Simulation summary

## YP (Fm-3m)
a learned potential, quasi-harmonic to first order, on a structure that the potential relaxed and DFT didn't results
α_c (300 K, MLIP): 8.4 ppm/K

## trigonal diniobium carbide (Nb2C) (P-3m1, no. 164)
a learned potential, quasi-harmonic to first order, on a structure that the potential relaxed and DFT didn't results
α_c (300 K, MLIP): 3.9 ppm/K
experiment: Nb2C (phase not stated): linear thermal expansion coefficient 8.7 10⁻⁶/K (along c)

## orthorhombic CrZn3N4 (Pmn2_1, no. 31)
PET-OMAD, quasi-harmonic to first order, on a structure that the potential relaxed and DFT didn't results
α_c (300 K, MLIP): 4.8 ppm/K